We ran r²SCAN+rVV10 on Fm-3m TaN(100) on R-3m RbDyS2(10-14) and found that its shortest nearest-neighbour distance across the interface is 2.31 Å and its interface dipole barrier is 0.630 eV.
We ran r²SCAN+rVV10 on ditantalum nitride (10-10) [P-31m]/tin dioxide (100) [P42/mnm], lattice match 2 and found that its shortest nearest-neighbour distance across the interface is 1.88 Å and its interface dipole barrier is -1.77 eV.
When platinum(100) [Fm-3m]/boron nitride (110) [F-43m] is calculated with r²SCAN+rVV10, the shortest nearest-neighbour distance across the interface is 2.08 Å and the interface dipole barrier is 0.353 eV.
We ran r²SCAN+rVV10 on Fm-3m Au(100) on P4mm BaTiO3(100) and found that its shortest nearest-neighbour distance across the interface is 2.51 Å and its interface dipole barrier is 0.825 eV.
When Zr3AlN(001) [Cmcm]/gallium nitride (11-20) [P63mc] is calculated with r²SCAN+rVV10, the shortest nearest-neighbour distance across the interface is 2.12 Å and the interface dipole barrier is -0.602 eV.
We ran r²SCAN+rVV10 on Fm-3m ErAs(100) on F-43m ZnS(110) and found that its shortest nearest-neighbour distance across the interface is 2.57 Å and its interface dipole barrier is -0.790 eV.
We ran r²SCAN+rVV10 on ruthenium(10-10) [P63/mmc]/strontium orthotitanate (001) [I4/mmm] and found that its shortest nearest-neighbour distance across the interface is 2.12 Å and its interface dipole barrier is 3.10 eV.
We ran r²SCAN+rVV10 on P63mc InN(0001)B on P21/m V2O5(001), fit 2 and found that its shortest nearest-neighbour distance across the interface is 2.23 Å.